| compound | symmetry | system | method | remark | result |
|---|---|---|---|---|---|
| the aqueous cleavage of the Si-O bond of SiF2-O in the ring SiF2O(SiH2O)4 (a cluster model of SiO2) by OH⁻ | - | 3 further explicit waters, etchant at 1 mol/L, associative path | PBE0-D3(BJ)/SMD//B3LYP-D4 | this method missed its lab check; no saddle was found, so a constrained structure stands in for it | Gibbs energy of the first transition state relative to the separated reactants (Si-O forms and H transfer, 25 °C) 40.5 kJ/mol |
| zinc-blende Si0.5Ge0.5 | - | S replacing Si, ordered alloy, total magnetic moment 0 μB for q = +2 and 1 μB for q = +1 | HISS | - | mass-weighted displacement ΔQ between the charge states (+2/+1) 0.60 amu^½ Å; largest displacement of an atom between the charge states (+2/+1) 0.02 Å |
| a shorted capacitor of wurtzite Al0.67Sc0.33N (0001) between Pt(111) electrodes | - | 8 cation planes thick, ordered alloy with zigzag chains of the rarer cation, fcc Pt strained to fit the film, abrupt single-domain model, with 1/3 N removed and 1/3 O added for each outermost cation at its top interface | LDA on r2SCAN+rVV10 geometries | not checked against measurements; such voltages were far off in lab checks, mostly with the wrong sign | built-in voltage (top electron barrier minus bottom, at zero displacement field) -0.23 V |
| bare cubic TaN(100), distorted | - | Si atom (in C3H9Si; bonded to 3 C, and to N of the surface) of reacted SiMe3(NMe2) (split into C3H9Si (on N) and C2H6N (on Ta)), coverage 0.65 per nm² | RPBE ΔSCF on r2SCAN+rVV10 geometries | not checked against measurements; the thin slab distorts; the surface is metastable, as it has a lower form; the slab is probably too thin, so it may be 0.4 eV off; other products may be lower | core-level Si 2p3/2 binding-energy shift (relative to Si bonded to N and 3 C in gaseous SiMe3(NMe2), after adding the adsorbate-free surface's work function) -1.23 eV |
| elementary step PH3* → PH2* + H* on the Si-terminated (011) surface of MnP-type RhSi (axes b < a < c) | - | - | rev-vdW-DF2 | not checked against measurements | reaction energy (each species adsorbed separately) -0.31 eV |
| BaF2 in its bulk form | Fm-3m | etch reaction BaF2(s) + 2 Hacac(g) → Ba(acac)2(g) + 2 HF(g) | ωB97M-V//r2SCAN+rVV10 | only r2SCAN+rVV10 has a lab check's verdict | overall reaction energy per atom removed 3.45 eV |
| D022 Al3Ti(112) / 7.3 Cl atoms per nm² / D022 Al3Ti(112) junction | - | stacking from bottom to top, close-packed rows parallel, leads aligned | DFT-r2SCAN | this method missed its lab check; an idealized interface; a small or negative work is unsure; it has moments that may be an artifact | work of separation (at the weakest cut) 0.14 J/m² |
| clean Ru(0001) surface | - | reaction Hf(OtBu)4 → Hf(OtBu)3* + OtBu* (Hf(OtBu)4 = tetrakis(tert-butoxo)hafnium) at a full inhibitor layer of acetylacetone (enol) (bound by Hacac → C5H7O2* + ½ H2; 2.5 per nm²), less one molecule per cell,, 1.57 nm² supercell, gas pressure 10 Pa | transition-state theory on rev-vdW-DF2//r2SCAN+rVV10 | not checked against measurements; from a constrained structure, not a true saddle; the product can fall back, so it assumes a further step that takes 1 s; with estimated vibrations | log10 of the net rate per site in s⁻¹, ignoring competing reactions (150 °C) -14.5; log10 of the net rate per site in s⁻¹, ignoring competing reactions (250 °C) -15.1; log10 of the net rate per site in s⁻¹, ignoring competing reactions (350 °C) -15.5 |
| N on O's site in amorphous In-Ga-Zn oxide (In:Ga:Zn = 1:1:2) | - | charge -1, as a nitride ion, with N bonded to Zn at 1.92 Å, Zn at 1.94 Å, Zn at 2.08 Å, In at 2.12 Å | DFT-r2SCAN | a learned potential made the glass | highest harmonic wavenumber of the defect's atoms, with the host held 567 cm-1; Bader charge of that N -1.47 e |
| H2S adsorbed on fluorinated monoclinic HfO2(001), with 7.6 bridging F per nm² | - | coverage 0.95 per nm², intact | HSE06-D3//r2SCAN+rVV10 | not checked against measurements; one of several forms of this termination; the surface is metastable, as it has a lower form | adsorption energy (negative if bound) -0.95 eV |
| CoSi2 | Fm-3m | free-standing 1.23 nm thick (111) film, 12 atomic layers, both faces Si-terminated and cut 0.77 Å above the next Co layer, 300 K, current along [10-1] | RPBE on rescaled r2SCAN geometries | not checked against measurements | ballistic conductance per width 13.4 G₀/nm; ballistic conductance per cross-sectional area 0.835 ×10¹⁵ S/m²; ratio to the bulk's ballistic conductance per area 1.07; ratio to the bulk's conductivity (at the same constant relaxation time) 0.829 |
| reaction H2O* + O* → 2 OH* on Mo(110) precovered with 10.7 O per nm² | - | in-plane cell area 1.12 nm² | rev-vdW-DF2 | the layer has a lower arrangement that the search missed | O-H distance in the transition state (breaking bond) 1.25 Å; H-O distance in the transition state (forming bond) 1.21 Å; magnitude of the transition state's imaginary frequency (rigid slab) 1146 cm-1; net Bader charge on the adsorbate in the transition state -1.04 e; zero-point correction to the forward barrier -0.11 eV |